Simulation summary

compound & case & functional & remark & position of the vertical 0 → -1 level above the top of the valence band of In$_{0.5}$Ga$_{0.5}$As [eV] & lattice relaxation energy following the vertical 0 → -1 transition [eV] & configuration coordinate displacement ΔQ for the 0/-1 transition [amu^½ Å] \\
\hline
Ga vacancy near the Al$_{2}$O$_{3}$/In$_{0.5}$Ga$_{0.5}$As(110) interface & depth 1.0 Å into In$_{0.5}$Ga$_{0.5}$As from interface 1 (top In$_{0.5}$Ga$_{0.5}$As(110)/Al$_{2}$O$_{3}$ interface), bonded to 3 As and 1 O & HSE06 & one site in one model; one charge is only metastable; includes a wider rearrangement of the stack; not converged with the cell's size; this method missed its lab check; includes rebonding & 0.44 & 0.51 & 6.0 \\